First-principles data

When the band of the torsion of OH bonded to Hf (one mode per cell) at the reacting site before the step Hf-O-H* + ZnEt2 → Hf-O-ZnEt* + C2H6 (earlier: HfCl4 binds at O-H and loses Cl as HCl, then H2O replaces the grafted group's Cl with OH, releasing HCl (three times)) on α-cristobalite SiO2(101) with 4.9 single silanols per nm² (1.6 nm² cell) is calculated with r2SCAN+rVV10 (remark: not checked against measurements; less sure, as it couples to atoms that were held), the out-of-plane IR intensity per cell is 24 km/mol.
When the band of the O-H stretch of OH bonded to Hf (one mode per cell) at the reacting site before the step O-H* + Si(nPr)Cl3 → O-Si(nPr)Cl2* + HCl on HfO$_{2}$($\bar{1}$11) (monoclinic, hydroxylated, terminal OH 2.3/nm², bridging OH 2.3/nm²) (1.3 nm² per periodic cell) is calculated with rev-vdW-DF2 (remark: not checked against measurements), the out-of-plane IR intensity per cell is 12 km/mol.
We ran rev-vdW-DF2 on the band of the antisymmetric Sn-C stretch of CH3 bonded to Sn (2 modes per cell) at the reacting site before the step O-SnMe3* + H2O → O-SnMe2(OH)* + CH4 (earlier: SnMe4 binds at O-H and loses Me as CH4) on amorphous InGaZnO$_{4}$ with a surface OH density of 6.9 nm⁻² (1.2 nm² per periodic cell) (remark: not checked against measurements; one small patch, and a learned potential made the glass) and found that its out-of-plane IR intensity per cell is 5.4 km/mol.
When the band of the rock of NH2 bonded to Si (the 3rd highest in wavenumber of 3 such; one mode per cell) at the reacting site after the step N-H* + Hf(NMe2)4 → N-Hf(NMe2)3* + HNMe2 on β-Si3N4(0001) with 6.0 NH2 and 6.0 NH per nm² (1.5 nm² cell) is calculated with GGA-PBEsol (remark: not checked against measurements; the product may have lower forms), the out-of-plane IR intensity per cell is 3.3 km/mol.
When the band of the N-C stretch of CH2 bonded to C and N (mixed with the N-C stretch of CH3 bonded to N; one mode per cell) at the reacting site after the step Si-H* + Hf(NEtMe)4 → Si-NEtMe* + HfH(NEtMe)3 on Si(100)-(2×1), with one H on each dimer atom (1.2 nm² cell) is calculated with GGA-PBEsol (remark: not checked against measurements; the product may have lower forms), the out-of-plane IR intensity per cell is 2.2 km/mol.
When the band of the twist of CH2 bonded to C and S (mixed with the rock of CH3 bonded to C; the lower in wavenumber of 2 such; one mode per cell) at the reacting site after the step EtSH → SEt* + H* (EtSH dissociates at a bond to H) on bare Cu(111) (0.9 nm² cell) is calculated with GGA-PBEsol (remark: not checked against measurements; the product may have lower forms), the out-of-plane IR intensity per cell is 0.1 km/mol.
When the band of the rock of CH3 bonded to Si (mixed with the antisymmetric Si-C stretch of CH3 bonded to Si; the 3rd highest in wavenumber of 3 such; 2 modes per cell) at the reacting site before the step O-SiMe3* + Al2Me6 → O-Al2Me5* + SiMe4 (earlier: SiMe3(NMe2) binds at O-H and loses NMe2 as HNMe2) on hydroxylated α-Al2O3(0001), with 15.3 bridging OH per nm² (1.4 nm² cell) is calculated with rev-vdW-DF2 (remark: not checked against measurements), the out-of-plane IR intensity per cell is 14 km/mol.
We ran HSE06-D3(BJ) on the band of the Al-O stretch of OH bonded to Al and Hf (one mode per cell) at the reacting site after the step O-H* + HfCl4 → O-HfCl3* + HCl on (OH + H)/AlN(10$\bar{1}$0) at full coverage (one OH atop each surface Al, one H atop each surface N) (0.9 nm² per periodic cell) (remark: not checked against measurements; this method's intensities are noisy here, and weak ones by twofold or more; the product may have lower forms) and found that its out-of-plane IR intensity per cell is 65 km/mol.
When the band of the antisymmetric Ti-O stretch of O bonded to three Ti (16 modes per cell) on O-terminated TiN(111) (a full O layer at the next N sites) with H on 1/3 of the O atoms (0.9 nm² per periodic cell) is calculated with GGA-PBEsol (remark: not checked against measurements; an idealized termination), the out-of-plane IR intensity per cell is 0.0 km/mol.
When the band of the skeletal bend at CH bonded to two C and Ru (mixed with the Ru-C stretch of CH bonded to two C and Ru; the lower in wavenumber of 2 such; one mode per cell) at the reacting site after the step C5H5* → C5H4* + H* (earlier: Cp is adsorbed alone) on clean (0001) surface of ruthenium (1.0 nm² per periodic cell) is calculated with r2SCAN+rVV10 (remark: not checked against measurements; the product may have lower forms), the out-of-plane IR intensity per cell is 0.0 km/mol.
When the band of the rock of CH2 bonded to C and Zn (mixed with the rock of CH3 bonded to C; one mode per cell) at the reacting site before the step ZnEt* → Zn* + Et* (earlier: ZnEt2 dissociates at its bond to Et) on bare Ir(111) (1.0 nm² cell) is calculated with rev-vdW-DF2 (remark: not checked against measurements), the out-of-plane IR intensity per cell is 0.2 km/mol.